formula; symmetry; system; method; remark; result
reaction SiH2SiH2* → 2 SiH2* on Si-terminated C49-TiSi2(021) (axes a < c < b); -; -; harmonic transition-state theory on rev-vdW-DF2; "this method missed its lab check on barriers; the saddle has no imaginary mode on a rigid slab; an earlier saddle may be higher"; "log10(k1/s⁻¹), forward step, T = 200 °C 6.1; log10(k1/s⁻¹), forward step, T = 300 °C 7.3; log10(k1/s⁻¹), forward step, T = 400 °C 8.2; base-10 logarithm of the per-site reverse rate constant in s⁻¹ at 300 °C and unit coverages 11.3"
monoclinic HfO2; P21/c; N substituting for O next to In substituting for Hf (NO–InHf), charge state +4, 3-fold coordinated O site, C1 symmetry; RPBE at r²SCAN's lattice; the structure may be metastable in r2SCAN; ⟨d(N–O)⟩ over 2 O neighbors of the defect N 1.283 Å
a-Si3N4 with an areal density of 4.3 per nm² for NH2 and 4.3 per nm² for NH; -; "reaction N-H* + HfCp(OMe)3 → N-Hf(C5H5)(OMe)2* + MeOH (HfCp(OMe)3 = (cyclopentadienyl)trimethoxohafnium) at a full inhibitor layer of acetic acid (bound by AcOH + NH2* → C2H3O2* + NH3; 4.3 per nm²), 1.16 nm² surface unit cell"; optB88-vdW//r²SCAN+rVV10; "not checked against measurements; its edge-sharing tetrahedra may be unusually reactive; one patch of a glass that a learned potential made; the slab has a lower form"; "transition-state energy relative to the separated reactants 0.45 eV; activation barrier relative to the adsorbed state 1.42 eV; increase in TS energy caused by the inhibitor, relative to the uninhibited surface, each at its best site 1.08 eV; reaction energy to the adsorbed products, relative to the separated reactants 0.38 eV; ΔE_rxn (separated reactants → separated products) 0.54 eV"
MgO; -; As substituting for O (AsO), electrically neutral, paramagnetic with 1 unpaired e⁻; DFT-PBEsol; sensitive to a small gap between the defect's levels; force constant k of the As–Mg stretch (6 nearest Mg atoms) 10.3 eV/Å²
(111)[1-10] symmetric tilt grain boundary in θ-CuAl2; -; -; DFT-PBEsol; "not checked against measurements; a lower structure may exist"; work of separation 2.40 J/m2
3C-SiC; F-43m; Pb on C's site, neutral; DFT-r2SCAN; -; direction-independent on-site spring constant k of lead 26.0 eV/Å²
LiTaO3; R3c; LiNbO3-type structure, in tension along [2-1-10], other stresses relaxed; RPBE; not checked against measurements; engineering strain at the peak of the tensile stress–strain curve 6.8 %
gaseous Mo(CO)3; -; name: tricarbonylmolybdenum; PBE0-D3(BJ)//ωB97X-D3(BJ); -; "vertical IE 8.30 eV; AIE 8.08 eV"
amorphous indium gallium zinc oxide with an atomic ratio of In:Ga:Zn = 2:1:2; -; Zn atom (bonded to 4 O at 1.93 to 2.05 Å), pristine, quenched model 1; HSE06 on r²SCAN geometries; "such values missed their lab check; a learned potential made the glass"; ⁶⁷Zn NQCC (C_Q) -22.1 MHz
clean α-Al2O3(0001); -; Al atom (bonded to 3 C, and to O and Al of the surface) of intact adsorbed AlEt3, areal coverage of 0.73 per square nanometer; HSE06 ΔSCF on r²SCAN+rVV10 geometries; "not checked against measurements; at best metastable, as a reacted form is lower"; Al 2p3/2 core-electron binding energy shift (ΔCEBE) from Al attached to 3 C in gaseous Al(C2H5)3 -0.57 eV
OH-terminated amorphous SiO2 (4.1 OH nm⁻²); -; full inhibitor layer of butylphosphonic acid (bound by BuPO3H2 + OH* → PC4H10O3* + H2O), inhibitor coverage 3.4 nm⁻² (molecules), 1.45 nm² cell; r²SCAN+rVV10; "one patch of a glass that a learned potential made; the reference surface relaxed to a lower form; the slab has a lower form"; "diameter of the largest gap after removing the most weakly bound molecule 2.9 Å; van der Waals surface coverage 0.88; largest pinhole diameter 2.2 Å; mean z_top of the molecules above the surface 6.0 Å"
adsorbed Si3H8 on Si-terminated tetragonal WSi2(112); -; -; rev-vdW-DF2; this method missed its lab check; "adsorption energy, with more negative values meaning stronger binding -0.54 eV; ΔEf [SiH4(g)/H2(g) reference] -0.38 eV"
gaseous ReH2; -; name: rhenium dihydride; PBE0-D3(BJ)//ωB97X-D3(BJ); a ground state's spin is unsure; relative electronic energy of the quartet state (sextet = 0) 0.25 eV
an extra Co atom in borosilicate glass with four B to 15 Si; -; charge +2, Fermi level at mid-gap, mean over cells' lowest sites; r²SCAN+rVV10 on r²SCAN geometries; "not checked against measurements; the glass is a bond-switching model"; "solution energy with respect to elemental bulk Co 4.03 eV; E_sol vs. isolated Co atom -0.86 eV"
SiHOC(CH3)(CHC(CH3)(O)) adsorbed on Mo(321); -; -; r²SCAN+rVV10//rev-vdW-DF2; the same calculation in rev-vdW-DF2 missed its lab check; ΔE_form (ref. CH4(g), H2O(g), SiH4(g), H2(g)) 0.78 eV
rutile TiO2 with 2 Lu for Ti and 1 O vacancy in 12 formula units; -; lowest arrangement found, stress-free, space group Pm, the ideal rutile cell's axes a ≤ b; PBEsol on r²SCAN+rVV10 geometries; "not checked against measurements; the rutile cell can't hold a distortion that may lower it"; "mean Z*aa(O) -2.73 e; site-averaged b-axis Born effective charge of oxygen -2.73 e; Born effective charge along c averaged over all O ions -3.16 e"
the gas-phase reaction Hf(MeCp)2Me(OMe) + NH3 → Hf(MeCp)2Me(NH2) + MeOH; -; -; ωB97M-V; -; "absolute value of the TS imaginary frequency 110 cm⁻¹; transition-state N-H bond length (bond being broken) 1.486 Å; transition-state Hf-O bond length (bond being broken) 2.305 Å; d(O-H) of the forming bond in the transition state 1.058 Å; d(Hf-N) of the forming bond in the transition state 2.295 Å"
second transition state in the aqueous cleavage of the Si-Si bond of SiH2-SiH2 in the ring SiH2(SiH2)3 (a cluster model of amorphous silicon) by F⁻; -; "3 further explicit waters, etchant at 1 mol/L, associative path; at this point: Si-Si breaks"; ωB97M-V/SMD//B3LYP-D4; -; "Si-Si Wiberg bond order (bond to the leaving group) 0.51; IAO net charge q(Si) of the central atom 0.68 e; IAO charge on the leaving Si -0.17 e"
ferroelectric t-PbTiO3(001) (P4mm) between (001)-oriented platinum plates with no voltage across them; -; 17 cation planes thick, ending in TiO2, at -2% biaxial strain, fcc Pt strained to fit the film, abrupt single-domain model, planes counted from the interface that the polarization points away from; r²SCAN+rVV10; not checked against measurements; "average atoms-in-molecules (AIM) charge per cation in cation layer 13 2.27 e; average atoms-in-molecules (AIM) charge per cation in cation layer 14 1.42 e; average atoms-in-molecules (AIM) charge per cation in cation layer 15 2.27 e; average atoms-in-molecules (AIM) charge per cation in cation layer 16 1.44 e; average atoms-in-molecules (AIM) charge per cation in cation layer 17 2.12 e"
gaseous Zn(EtCp); -; name: (ethylcyclopentadienyl)zinc; r²SCAN-D4//ωB97X-D3(BJ); not checked against measurements; "vertical IE 7.88 eV; AIE 7.53 eV; electron affinity at the fixed neutral geometry 1.18 eV; adiabatic electron affinity (anion is a weakly bound complex of fragments) 1.74 eV; vertical detachment energy (VDE) of the anion as a loosely bound fragment complex 2.57 eV"
gaseous Mo(O)H2; -; name: dihydridooxomolybdenum; B2GP-PLYP-D3(BJ)//ωB97X-D3(BJ); the singlet is spin-contaminated, so the true gap is probably about twice this; S–T gap E_singlet − E_triplet (without ZPVE) 0.30 eV
the Σ3 (7 7 -11)/(-5 -5 13)[1-10] asymmetric tilt grain boundary in fcc Rh; -; -; DFT-r2SCAN; -; maximum interstitial hole radius (hole center to nearest nucleus) 2.05 Å
clean TiN(100); -; "bis(cyclopentadienyl)dihydridomolybdenum adsorbed on a full inhibitor layer of acetic acid (bound by AcOH → C2H3O2* + ½ H2; 5.6 per nm²), 1.78 nm² surface unit cell"; r²SCAN+rVV10; -; "minimum Mo(molecule)–H(inhibitor) distance 2.94 Å; elevation of the precursor's Mo above the highest non-hydrogen atom of the undisturbed layer 2.7 Å; Bader charge of the adsorbate 0.04 e"
the aqueous cleavage of the Si-C bond of Si(OH)3-CH2SiH3 (a cluster model of SiC or SiCO) by acid hydrolysis with H3O⁺; -; 2 further explicit waters, etchant at 1 mol/L, dissociative path; ωB97M-V/C-PCM//B3LYP-D4; "this method missed its lab check; probably too high, as the hydronium must stay beside the bond"; "free energy of the pre-reaction complex with respect to the isolated reactants at 25 °C 25.0 kJ mol⁻¹; G(TS1) − G(separated reactants) for H transfer at 25 °C 145.1 kJ mol⁻¹; Gibbs free energy of the first intermediate (bond intact) relative to the separated reactants at 25 °C 114.0 kJ mol⁻¹; ΔG of IM2 relative to isolated reactants at 25 °C (bond broken, vacated site empty) 94.0 kJ mol⁻¹; ΔG‡ for Si-O bond formation via TS3 measured from the separated reactants at 25 °C 105.5 kJ mol⁻¹; G(product complex) − G(separated reactants) at 25 °C -47.6 kJ mol⁻¹"